DFT results

compound	symmetry	functional	shear modulus G [GPa]	Young's modulus E [GPa]
CsNbO<sub>2</sub>F<sub>2</sub>	Amm2, #38	r2SCAN	26	67
Mg2NiGa	F-43m	r2SCAN	21	58
BiNbO<sub>4</sub>	C2/c, #15	r2SCAN+rVV10	55	148
MnP-type PdSi	-	r2SCAN	67	178
YW<sub>2</sub>Si<sub>2</sub>C	P4/mmm, #123	r2SCAN	101	260
CdZnSn<sub>2</sub>GeTe<sub>3</sub>Se<sub>2</sub>	P3m1, #156	r2SCAN	19	49
Mo3Re2Si3	I4/m	r2SCAN	109	289
Ti<sub>4</sub>SiN<sub>3</sub>	P-3m1, #164	r2SCAN	152	376
In<sub>7</sub>SnO<sub>12</sub>	Pa-3, #205	r2SCAN	61	163
ZnCN<sub>2</sub>	Cmc2<sub>1</sub>, #36	r2SCAN	22	61
Eu<sub>2</sub>Cu<sub>9</sub>In<sub>8</sub>	R-3m, #166	r2SCAN	42	109
Zr<sub>2</sub>Ru<sub>3</sub>Sb<sub>2</sub>	R3m, #160	r2SCAN	89	230
Be3Zr2O7	P-421m	r2SCAN	115	289
Rb<sub>2</sub>KCu<sub>3</sub>P<sub>2</sub>	R-3m, #166	r2SCAN+rVV10	10	26
CsCuF3	I4/mcm	r2SCAN+U	20	51
Ba<sub>4</sub>Bi<sub>3</sub>SnO<sub>12</sub>	Im-3m, #229	r2SCAN	73	184
Zr3Nb13	Pm-3m	r2SCAN	20.6	59
PtO2	R-3m	r2SCAN+D4	50	126
Ti<sub>2</sub>WB<sub>4</sub>	Imm2, #44	r2SCAN	248	575
Re<sub>2</sub>CoGaGe<sub>4</sub>	Pnn2, #34	PBEsol	102	258
Ca<sub>3</sub>Cu<sub>2</sub>Zn<sub>2</sub>Sb<sub>4</sub>	P-3m1, #164	r2SCAN	28	71
Li<sub>2</sub>SrPbV<sub>2</sub>O<sub>8</sub>	Pc, #7	r2SCAN	29	73
Ni(BrO<sub>3</sub>)<sub>2</sub>	P2<sub>1</sub>/c, #14	r2SCAN+U	24	56
KCuFe<sub>2</sub>O<sub>4</sub>	P-6m2, #187	r2SCAN+U	56	147